Computed values

A P–vacancy defect pair (PC–VC) in 4H-carborundum (h-site C next to h-site C, N↑ − N↓ equivalent to 1 μB with defect charge 0 and 0 μB with defect charge -1) was studied in HISS (remark: one charge is never the lowest (negative U); such values missed their lab check), where its free-to-bound emission linewidth at 0 K (hole capture in charge state -1) equals 0.30 eV. Os substituting for Al (OsAl) in AlN (aluminium nitride) (net magnetization 0 μB (q = +1), 1 μB (q = 0)) was studied in r2SCAN (remark: such values missed their lab check), where its free-to-bound emission linewidth at 0 K (electron capture in charge state +1) equals 0.50 eV and its free-to-bound emission linewidth at 0 K (hole capture in charge state 0) equals 0.51 eV. A Nb–H defect pair (Nb_Hf–H_i) in m-hafnium(IV) oxide (μ_tot(q = +1) = 1 μB, μ_tot(q = 0) = 0 μB, q = +1 in a metastable atomic configuration) was studied in HISS (remark: a lower electronic state was found; one vibration describes it poorly; the host also self-traps holes; such values missed their lab check), where its free-to-bound emission linewidth at 0 K (hole capture in charge state 0) equals 0.58 eV. Within HISS, a Si–H defect pair (Si_N–H_i) in beta-trisilicon tetranitride (nitrogen site having 3 silicon neighbours, mean distance 1.74 Å, excess of spin-up over spin-down worth 1 μB at charge +1 and 0 μB at charge 0) (remark: one charge is never the lowest (negative U); such values missed their lab check) is found to have a free-to-bound emission linewidth at 0 K (electron capture in charge state +1) of 0.61 eV. Within HISS, a C–Cu defect pair (C_O–Cu_i) in α-quartz silicon(IV) oxide (μ_tot(q = -2) = 1 μB, μ_tot(q = -3) = 0 μB, q = -3 in a metastable atomic configuration) (remark: one charge is never the lowest (negative U); an unsure charge correction; such values missed their lab check) is found to have a free-to-bound emission linewidth at 0 K (hole capture in charge state -3) of 0.59 eV. Within HISS, a vacancy of In next to a vacancy of O in bixbyite In2O3 (space group Ia-3) (on the In site with 6 O neighbours at a mean 2.19 Å, net spin 2 μB at charge +3 and 1 μB at charge +2) (remark: the same atoms are lower as another defect; such values missed their lab check) is found to have a free-to-bound emission linewidth at 0 K (electron capture in charge state +3) of 0.50 eV. Within DD-r2SCAN, a Ga–Ni defect pair (Ga_Si–Ni_i) in Si (elemental silicon) (net magnetization 1 μB (q = 0), 0 μB (q = -1)) (remark: such values missed their lab check) is found to have a free-to-bound emission linewidth at 0 K (electron capture in charge state 0) of 0.09 eV and a free-to-bound emission linewidth at 0 K (hole capture in charge state -1) of 0.09 eV. Within HISS, Bi substituting for Y (BiY) in cubic yttrium sesquioxide (space group Ia-3, No. 206) (yttrium site having 6 oxygen neighbours, mean distance 2.28 Å, excess of spin-up over spin-down worth 1 μB at charge -3 and 0 μB at charge -4) (remark: one charge is never the lowest (negative U); it has rearranged away from the named sites; the same atoms are lower as another defect; the host also self-traps holes; such values missed their lab check) is found to have a free-to-bound emission linewidth at 0 K (hole capture in charge state -4) of 0.46 eV. Within r2SCAN, a vacancy–F defect pair (V_Ga–F_i) in GaN (gallium mononitride) (net magnetization 1 μB (q = -1), 0 μB (q = -2)) (remark: the spin is unsure; such values missed their lab check) is found to have a free-to-bound emission linewidth at 0 K (hole capture in charge state -2) of 0.29 eV. Cu substituting for Si (CuSi) in zinc blende SiGe (atomically ordered alloy, net magnetization 0 μB/cell (q = -1), 1 μB/cell (q = -2)) was studied in HSE06 (remark: the spin is unsure; such values missed their lab check), where its free-to-bound emission linewidth at 0 K (electron capture in charge state -1) equals 0.08 eV and its free-to-bound emission linewidth at 0 K (hole capture in charge state -2) equals 0.08 eV. Within HISS, Mg on Al's site next to interstitial H in alpha-Al2O3 (space group R-3c) (net spin 1 μB at charge -1 and 0 μB at charge -2, in a metastable form at charge -1) (remark: one charge is never the lowest (negative U); the pair isn't bound at some charges; such values missed their lab check) is found to have a free-to-bound emission linewidth at 0 K (hole capture in charge state -2) of 0.93 eV. Within HSE06, a vacancy of P in zinc-blende GaP (space group F-43m) (net spin 1 μB at charge 0 and 0 μB at charge -1) (remark: one charge is never the lowest (negative U); such values missed their lab check) is found to have a free-to-bound emission linewidth at 0 K (electron capture in charge state 0) of 0.20 eV and a free-to-bound emission linewidth at 0 K (hole capture in charge state -1) of 0.17 eV.